r2SCAN+rVV10//rev-vdW-DF2 gives SiF3CH3 on the Co/Si-terminated (110) surface of CoSi2 (remark: the same calculation in rev-vdW-DF2 missed its lab check on binding energies) a free energy of adsorption with harmonic vibrational contributions at 200 °C and 10 Pa of 0.76 eV, a free energy of adsorption with harmonic vibrational contributions at 300 °C and 10 Pa of 0.98 eV and a free energy of adsorption with harmonic vibrational contributions at 400 °C and 10 Pa of 1.20 eV. RPBE//rev-vdW-DF2 gives (CH3)2NNH2 adsorbed on Pt(111) (remark: the same calculation in rev-vdW-DF2 missed its lab check on binding energies) a free energy of adsorption with harmonic vibrational contributions at 200 °C and 10 Pa of 0.71 eV, a free energy of adsorption with harmonic vibrational contributions at 300 °C and 10 Pa of 0.98 eV and a free energy of adsorption with harmonic vibrational contributions at 400 °C and 10 Pa of 1.24 eV. rev-vdW-DF2 predicts that the MoOI3–MoSi2(110) adsorption system (tetragonal substrate, molybdenum/silicon surface termination) (remark: this method missed its lab check on binding energies) has a free energy of adsorption with harmonic vibrational contributions at 200 °C and 10 Pa of -3.93 eV, a free energy of adsorption with harmonic vibrational contributions at 300 °C and 10 Pa of -3.61 eV and a free energy of adsorption with harmonic vibrational contributions at 400 °C and 10 Pa of -3.30 eV. optB88-vdW//rev-vdW-DF2 gives C2H2 adsorbed on Al-terminated Ni2Al3(10-11) (remark: the same calculation in rev-vdW-DF2 missed its lab check on binding energies) a free energy of adsorption with harmonic vibrational contributions at 200 °C and 10 Pa of -1.70 eV, a free energy of adsorption with harmonic vibrational contributions at 300 °C and 10 Pa of -1.44 eV and a free energy of adsorption with harmonic vibrational contributions at 400 °C and 10 Pa of -1.18 eV. rev-vdW-DF2 predicts that Al(CH3)Cl2 on Al-terminated NiAl(100) (remark: this method missed its lab check on binding energies) has a free energy of adsorption with harmonic vibrational contributions at 200 °C and 10 Pa of -1.25 eV, a free energy of adsorption with harmonic vibrational contributions at 300 °C and 10 Pa of -0.99 eV and a free energy of adsorption with harmonic vibrational contributions at 400 °C and 10 Pa of -0.73 eV. rev-vdW-DF2 predicts that ZrCl3/D0_23-ZrAl3(110) (Al-terminated) (remark: this method missed its lab check on binding energies) has a free energy of adsorption with harmonic vibrational contributions at 200 °C and 10 Pa of -1.56 eV, a free energy of adsorption with harmonic vibrational contributions at 300 °C and 10 Pa of -1.29 eV and a free energy of adsorption with harmonic vibrational contributions at 400 °C and 10 Pa of -1.01 eV. optB88-vdW//rev-vdW-DF2 gives CH2CNH adsorbed on the Al/Cu-terminated (001) surface of η2-CuAl, indexed with b < c < a (remark: the same calculation in rev-vdW-DF2 missed its lab check on binding energies) a free energy of adsorption with harmonic vibrational contributions at 200 °C and 10 Pa of -1.48 eV, a free energy of adsorption with harmonic vibrational contributions at 300 °C and 10 Pa of -1.19 eV and a free energy of adsorption with harmonic vibrational contributions at 400 °C and 10 Pa of -0.90 eV. rev-vdW-DF2 predicts that TaCp(CO)4 adsorbed on N-terminated ε-TaN(10-11) (remark: this method missed its lab check on binding energies) has a free energy of adsorption with harmonic vibrational contributions at 200 °C and 10 Pa of -2.26 eV, a free energy of adsorption with harmonic vibrational contributions at 300 °C and 10 Pa of -1.93 eV and a free energy of adsorption with harmonic vibrational contributions at 400 °C and 10 Pa of -1.60 eV. RPBE//rev-vdW-DF2 predicts that IrO3 adsorbed on Ir(100) (remark: the same calculation in rev-vdW-DF2 missed its lab check on binding energies; some starts fell apart, so it may be short-lived) has a free energy of adsorption with harmonic vibrational contributions at 200 °C and 10 Pa of -0.99 eV, a free energy of adsorption with harmonic vibrational contributions at 300 °C and 10 Pa of -0.69 eV and a free energy of adsorption with harmonic vibrational contributions at 400 °C and 10 Pa of -0.40 eV. rev-vdW-DF2 predicts that Ti(N(CH3)2)2Cl2 adsorbed on Si/Ti-terminated C54-TiSi2(131) (axes a < b < c) (remark: this method missed its lab check on binding energies) has a free energy of adsorption with harmonic vibrational contributions at 200 °C and 10 Pa of -1.56 eV, a free energy of adsorption with harmonic vibrational contributions at 300 °C and 10 Pa of -1.21 eV and a free energy of adsorption with harmonic vibrational contributions at 400 °C and 10 Pa of -0.86 eV. rev-vdW-DF2 gives HCN on the Al/Ru-terminated (110) surface of RuAl (remark: this method missed its lab check on binding energies) a free energy of adsorption with harmonic vibrational contributions at 200 °C and 10 Pa of -1.03 eV, a free energy of adsorption with harmonic vibrational contributions at 300 °C and 10 Pa of -0.77 eV and a free energy of adsorption with harmonic vibrational contributions at 400 °C and 10 Pa of -0.51 eV. rev-vdW-DF2 gives Al(N(CH3)2)3 adsorbed on Al/Cu-terminated θ-CuAl2(101) (remark: this method missed its lab check on binding energies) a free energy of adsorption with harmonic vibrational contributions at 200 °C and 10 Pa of -0.91 eV, a free energy of adsorption with harmonic vibrational contributions at 300 °C and 10 Pa of -0.61 eV and a free energy of adsorption with harmonic vibrational contributions at 400 °C and 10 Pa of -0.31 eV.